ωB97X-D3(BJ) gives gaseous Ti(OH)4 (name: tetrahydroxotitanium) a distance between the central Ti atom and a coordinating O atom of 1.804 Å, a smallest ∠(O–Ti–O) of 109 degrees and a maximum O-Ti-O angle of 110 degrees.